Calculated properties

When Pd2Si (space group P-62m) (stoichiometric crystal) is calculated with PBEsol + transition-state theory with r2SCAN vibrations (remark: the same calculation in r2SCAN missed its lab check on diffusion in compounds; the vibrations may not be converged with the k-points; a lower path may exist; may depend on the cell's size; the crystal distorts easily, so it may depend on the cell; may be far off, as the crystal is nearly unstable), the log10 of the mass-transport (not tracer) diffusion coefficient of whole formula units in cm²/s at 100 °C in the basal plane is -50.9, the log10 of the mass-transport (not tracer) diffusion coefficient of whole formula units in cm²/s at 300 °C in the basal plane is -34.5 and the log10 of the mass-transport (not tracer) diffusion coefficient of whole formula units in cm²/s at 400 °C in the basal plane is -29.8.